Compound & Symmetry & Case & Functional & Result \\
\hline
ordered Al0.8Ga0.2N & Immm, No. 71 & - & HSE06 & wavenumber of the lowest-lying optical phonon at the Brillouin zone centre (negative if imaginary) 175.6 1/cm \\
SnSrTe4Tl2 & I-42m, No. 121 & - & HSE12s & wavenumber of the lowest-lying optical phonon at the Brillouin zone centre (negative if imaginary) 21.96 1/cm \\
Al8NP7 & P-4m2, No. 115 & - & PET-MAD-S 1.6 (machine-learned potential) & wavenumber of the lowest-lying optical phonon at the Brillouin zone centre (negative if imaginary) 136.1 1/cm; mean phonon thermal conductivity κph at a temperature of 300 K 58.39 W/m-K; κph(300 K) perpendicular to the c axis 58.84 W/m-K; c-axis phonon thermal conductivity κph at T = 300 K 57.50 W/m-K; directionally averaged lattice thermal conductivity at 300 K without isotope scattering 58.39 W/m-K \\
SnGe3Se3Te & Pm & -0.8% biaxial strain in the (001) plane & rVV10 & wavenumber of the lowest-lying optical phonon at the Brillouin zone centre (negative if imaginary) 26.26 1/cm \\
Al3GaN3P & Cm, No. 8 & - & r²SCAN & wavenumber of the lowest-lying optical phonon at the Brillouin zone centre (negative if imaginary) 148.2 1/cm \\
CaPb2SnTe4 & P4/mmm, No. 123 & - & r²SCAN & wavenumber of the lowest-lying optical phonon at the Brillouin zone centre (negative if imaginary) -42.73 1/cm \\
ordered Ga0.4Al0.6As & Cm, No. 8 & -1.6% uniaxial strain along [100] & PBEsol & wavenumber of the lowest-lying optical phonon at the Brillouin zone centre (negative if imaginary) 68.52 1/cm \\
AgTi2 & I4/mmm, No. 139 & -1% uniaxial strain along [100] & HSE06 & wavenumber of the lowest-lying optical phonon at the Brillouin zone centre (negative if imaginary) 127.3 1/cm \\